monoclinic KRbLaYTe<sub>4</sub> (space group P2/m), under biaxial strain of +0.8% in the (001) plane / PET-OMat-S (machine-learned potential) / atomic volume: 39.5 Å³ per atom